Simulation summary

Within r2SCAN meta-GGA, triclinic GaAsSSe3 (space group P1, no. 1) (remark: doubtful) is found to have a harmonic mean of the directional hole effective masses of 0.821 m_0.
hexagonal CdRbP (space group P63/mmc, no. 194) was studied in r2SCAN+rVV10+SOC, where its harmonic mean of the directional hole effective masses equals 0.135 m_0.